DFT results

compound	space group	system	theory	result
AuCuSn$_{8}$	C222	+2% axial strain in the [100] direction	MACE-MPA-0 (machine-learned potential)	energy relative to the unstrained cell 1.158 meV/atom; uniaxial stress, positive in tension 0.725 GPa
ordered Zr$_{0.5}$Ti$_{0.5}$Si$_{2}$	C2/m	+1% (010) biaxial strain	PET-MAD-S 1.6 (machine-learned potential)	energy relative to the unstrained cell 2.104 meV/atom; mean in-plane stress, positive in tension 2.151 GPa
Ge5SiP6	-	sheet, +1.2% biaxial strain in its plane	GGA-PBEsol	energy relative to the unstrained cell 2.691 meV/atom; mean in-plane stress, positive in tension 1.143 N/m
Mg3ZnO4	Cmmm	+1.5% uniaxial strain along [100], other dimensions held	GGA-PBE	energy relative to the unstrained cell 1.813 meV/atom; uniaxial stress, positive in tension 4.286 GPa